Computed values

1. Al2B3N5 [Imm2]: PET-OMAD-S (machine-learned potential) mean atomic volume 7.6 Å³ per atom
2. SrTi2Ir3 [P4/mmm]: SevenNet-l3i5 (machine-learned potential) elastic stiffness c44 28.61 GPa, polycrystalline Poisson's ratio ν (Hill average) 0.387, longitudinal acoustic velocity (polycrystalline average) 3.885 km/s, transverse elastic wave velocity in the polycrystal 1.671 km/s, Debye temperature from elastic wave velocities 215.5 K
3. WMo2O8 [P-3m1], (0001) plane strained biaxially by +3%, remaining dimensions unchanged: HSE06 calculated bandgap energy 0.00 eV
4. FeSi2 [I4/mcm]: PET-OMat-S (machine-learned potential) (remark: not the ground state) lowest zone-center optical phonon frequency (negative if imaginary) 171.4 1/cm